Computed values

BaSi7N10 (Pc), N_Si, Wyckoff position 2a (0.42, 0.03, 0.34) | DFT-HSE06 (remark: further charges may be stable) | (+1/-1) charge transition level above the VBM 1.43 eV | (+1/-1) charge transition level below the CBM 3.84 eV | (-1/-2) charge transition level above the VBM 3.28 eV | (-1/-2) charge transition level below the CBM 2.00 eV | (-2/-3) charge transition level above the VBM 3.83 eV | (-2/-3) charge transition level below the CBM 1.45 eV
Bi12GeO20 (I23), Al_Ge | DFT-HSE06 (remark: further charges may be stable) | (+1/-1) charge transition level above the VBM 0.55 eV | (+1/-1) charge transition level below the CBM 3.07 eV